Simulation summary

Formula	System	Method	Remark	Initial-state contribution to the mean oxygen 1s binding-energy shift from the same atoms in the absence of the defect [eV]
amorphous InGaZnO4	13 non-hydroxyl O atoms (those within 4 Å of the defect) at interstitial H (charge -1; as a hydroxyl; nearest metals Ga at 2.4 Å, In at 2.6 Å, Ga at 2.7 Å, Zn at 2.8 Å and In at 3.3 Å)	r2SCAN	not checked against measurements; a learned potential made the glass; it may ionize in a larger cell; metals trap two of the electrons, and in HSE06 such forms are almost never as stable as charge +1; without the cell's charged background, about 0.2 eV higher per unit of positive charge	-0.09
a-InGaZnO (In:Ga:Zn = 4:1:1)	12 non-hydroxyl O atoms (those within 4 Å of the defect) at interstitial H (charge -1; as a hydroxyl; nearest metals In at 2.3 Å, Zn at 2.4 Å, In at 2.5 Å, Zn at 2.5 Å and In at 2.7 Å)	r2SCAN	not checked against measurements; a learned potential made the glass; it may ionize in a larger cell; metals trap two of the electrons, and in HSE06 such forms are almost never as stable as charge +1; without the cell's charged background, about 0.2 eV higher per unit of positive charge	-0.08
a-InGaZnO (In:Ga:Zn = 1:1:2)	9 O atoms (those within 4 Å of the defect) at interstitial H (charge -1; as H on metal; nearest metals Zn at 1.7 Å, In at 1.9 Å, Ga at 2.9 Å, Zn at 3.4 Å and Zn at 3.5 Å)	r2SCAN	not checked against measurements; a learned potential made the glass; usually not the lowest form at this charge; without the cell's charged background, about 0.2 eV higher per unit of positive charge	0.01